Simulation summary

Calculations on the gas-phase reaction Sn(SiH3)Cl3 → SnCl3 + SiH3 with PBE0-D3(BJ) yield a d(Sn-Si) to the leaving ligand in the reactant of 2.567 Å, a sum of Wiberg-Mayer bond orders to the leaving ligand of 0.88, a relaxed stretching force constant of the bond being broken of 136 N/m, a total Bader charge of the departing ligand in the reactant complex of 0.20 e and an unrelaxed electronic dissociation energy of 268 kJ mol⁻¹.